Calculated properties

At the GGA-PBEsol level, Ru3Pt2Ni (P4/mmm) (+1.5% biaxial strain in the (100) plane, other dimensions held) (remark: without LO-TO splitting) shows a highest-frequency Γ mode without LO–TO splitting of 230 1/cm.